Within HSE06-D3//r²SCAN+rVV10, F₂ adsorbed on OH/H₂O-terminated GaN(0001), 3 OH and 1 H₂O per 4 top Ga atoms (coverage 0.95 per nm², reacted: split into 2 × F (on Ga), 1 F-F bond opened) (remark: not checked against measurements; the slab has an unscreened polarization field; the surface is metastable, as it has a lower form; other products may be lower) is found to have a reactive adsorption energy E_ads vs. gas-phase adsorbate (more negative = stronger binding) of -2.80 eV.
MgCp2 adsorbed on bare TiN(111), ending in Ti (coverage 1.08 per nm², reacted: split into MgC10H6 (on Ti) and 4 × H (on Ti), 1 Mg-C and 4 C-H bonds opened) was studied in vdW-DF2 (remark: the same calculation in r2SCAN+rVV10 missed its lab check; other products may be lower), where its reactive adsorption energy E_ads vs. gas-phase adsorbate (more negative = stronger binding) equals -7.45 eV.
Within HSE06-D3//r²SCAN+rVV10, atomic N adsorbed on fluorinated rutile GeO₂(110) with 5.6 terminal and 5.6 bridging F per nm² (coverage 0.93 per nm², reacted: NF (with F from the surface, on Ge)) (remark: not checked against measurements; depends on the slab's thickness; other products may be lower) is found to have a reactive adsorption energy E_ads vs. gas-phase adsorbate (more negative = stronger binding) of -0.41 eV.